{"compound": "AuCl", "space_group": "P4₂/ncm", "method": "HSE06", "calculated band gap [eV]": 2.92}
{"compound": "ZrCu₂", "space_group": "I4/mmm", "method": "r²SCAN", "absorption of a small sphere in water (400 to 700 nm) [μm²/μm³]": 15, "absorption of a small sphere in water (700 to 1350 nm) [μm²/μm³]": 4.1}